DFT (LDA) run on GaAl2PAs2 (P3m1) finished: calculated lowest direct bandgap = 1.441 eV